Computed values

ordered chalcopyrite ZnSnP2, B_Sn defect, 1/10 substitution
functional: r2SCAN+SOC
remark: doubtful: it includes the strain energy of another functional's geometry
substitution energy: 1.27 eV